Simulation summary

Formula & Space group & Case & Functional & Mean velocity of electrons over their first 50 nm at 20 kV/cm [10⁷ cm/s] & Electron mobility along the field by Monte Carlo [cm²/(V s)] \\
\hline
Ag2In4Se7 & C2 & bands: hse06, direction: fastest, kelvin: 300, field: 20, length: 50 & ensemble Monte Carlo (on r2SCAN's valleys corrected by HSE06) & 1.34 & 1200 \\